DFT results

Within PBE+D3(BJ), the bismuth niobium carbide BiNbC2 (R3m) is found to have a cell volume per atom of 18.3 Å³/atom.

Within PBE, Ba2Ca2Li3MgZn4 (Pm) is found to have an average distance from Mg to its 12 nearest neighbors of 3.262 Å and an average distance from Li to its 12 nearest neighbors of 3.279 Å.

Within PBE+D3(BJ), a nanosheet of BiSbSeTe2 (R3m) (3 monolayers) (remark: doubtful) is found to have an electron affinity of 4.64 eV.

Within revPBE+D3(BJ), the (010) surface of GeSiO4 (P21/c) (8.7 Å film) (remark: doubtful: it includes the strain energy of another functional's geometry) is found to have a γ_surf of 1.39 J/m².

Na2Mn2AsSb (P4mm) was studied in SevenNet-l3i5 (machine-learned potential) (remark: not the ground state; doubtful: it relaxed to a cell whose proportions differ from the given one's by over 8%), where its ΔHf equals -0.23 eV/atom.

Within SCAN, Ta substituting for Nb (site 1 of 5) in NbSiC2 (Pm) (20% Ta) is found to have a N(E) within ~0.4 eV of EF of 0.285 states/eV per atom.

Within LDA, a nanosheet of ZrSnS2Se2 (Pm) (layer count 1) is found to have a N(E) within ~0.2 eV of EF of 0.197 states/eV per atom.

The (100) facet of BaCdSbF (P4/nmm) (d_slab = 4.6 Å) was studied in HSE06@PBE, where its electron affinity equals 2.81 eV.

Within LDA, In2GaAs2Sb (P3m1) is found to have a N(E) within ~0.4 eV of EF of 0.075 states/eV per atom.

the iron nickel oxide FeNi2O4 (Fd-3m) was studied in PET-OMat-S (machine-learned potential), where its cell volume per atom equals 10.4 Å³/atom.

Within r²SCAN+D3(BJ), Al5InGa2Te3Se5 (Pm) is found to have a calculated energy gap of 1.25 eV.

Within PBEsol, neutral V_{Ge} (site 2 of 5) in Ge7Si (Amm2) (germanium-rich, 32 atoms/cell) (remark: doubtful) is found to have a defect formation energy of 2.29 eV.

Within HSE06@PBE, the (11-20) facet of sodium tantalum nitride NaTaN2 (R-3m) (d_slab = 4.7 Å) is found to have a calculated smallest direct gap of 1.727 eV.

Within LDA, Si_{P} in hexagonal Li3P (biaxial ε∥ = +2% on (0001), doping level 1/18) (remark: doubtful) is found to have a net spin magnetisation per cell of 0.003 μB and a largest atomic spin magnetic moment of 0.000 μB.

Within r2SCAN, neutral V_{Sb} (site 6 of 6) in indium gallium aluminum antimonide In3GaAl2Sb6 (Cm) (36-atom cell, μi = μi(pure element)) (remark: doubtful: it includes the strain energy of another functional's geometry) is found to have a defect formation energy of 3.26 eV.

F substituting for O (site 1 of 4) in MgZn3O4 (Cm) (under -2.4% of biaxial strain in the (11-20) plane, 1 in 16) was studied in PBE+rVV10L (remark: doubtful: it includes the strain energy of another functional's geometry), where its substitution energy equals 0.29 eV.